According to r2SCAN, a Zn atom (neighbours O at 1.90, 1.94 and 2.01 Å; H at 1.80 Å; nearest metal Zn at 2.83 Å; 1.8 Å from the defect) at an O vacancy holding one H (charge +1; as H on metal; the missing O was bonded to 1 In and 3 Zn; nearest metals In at 2.0 Å, Zn at 2.1 Å, Zn at 2.3 Å, Zn at 3.1 Å and Zn at 3.2 Å) in amorphous In-Zn oxide (In:Zn = 1:5) (remark: not checked against measurements; a learned potential made the glass; without the cell's charged background, about 0.2 eV higher per unit of positive charge; with the core hole its sign may differ) has an initial-state Zn 1s binding-energy shift (relative to its element's mean in the defect-free film) of 0.78 eV and an initial-state Zn 1s binding-energy shift (relative to the same atom without the defect) of 0.66 eV.

At the RPBE//rev-vdW-DF2 level, OC(O)CFO* dissociation into CFO* and CO2* on Ir(100) (remark: not checked against measurements) shows a reaction energy (each species adsorbed separately) of -0.30 eV.

According to optB88-vdW//rev-vdW-DF2, Ni(dmap)2 adsorbed on Al-terminated NiAl(100) (dmap: 1-dimethylamino-2-propoxide) (remark: the same calculation in rev-vdW-DF2 missed its lab check; a bond is so stretched that an adsorbate may be little more than its pieces) has an adsorption energy (negative if bound) of -5.98 eV and a formation energy (against Ni(s), CH4(g), H2O(g), NH3(g) and H2(g)) of 3.57 eV.

According to r2SCAN ΔSCF on r2SCAN+rVV10 geometries, a Mo atom (bonded to 5 Cl, and to O of the surface) of intact adsorbed MoCl5 on amorphous SiO2 with 4.1 OH groups/nm² (coverage 0.69 per nm²) (remark: not checked against measurements; one small patch, and a learned potential made the glass; the surface is metastable, as it has a lower form; about the mean of a spin-split line; less sure for a transition metal in a compound) has a core-level Mo 3d5/2 binding-energy shift (relative to Mo bonded to 6 C in gaseous hexacarbonylmolybdenum) of 3.66 eV, an initial-state part of the Mo 3d5/2 shift (relative to Mo bonded to 6 C in gaseous hexacarbonylmolybdenum) of 4.31 eV and a final-state (screening) part of the Mo 3d5/2 shift (relative to Mo bonded to 6 C in gaseous hexacarbonylmolybdenum) of -0.65 eV.